According to r2SCAN+rVV10, BaZnOTe (P63mc) (at 300 K) has a frequency below which heat is carried in 100 nm grains (50%) of 53 cm-1 and a frequency below which heat is carried in 100 nm grains (90%) of 117 cm-1.